First-principles data

When Au₂AgIn₂Sn (P4̄m2) ((001)-plane biaxial strain: -0.75%) is calculated with PBEsol, the lowest optical phonon frequency at Γ (imaginary shown as negative) is 39.90 cm⁻¹.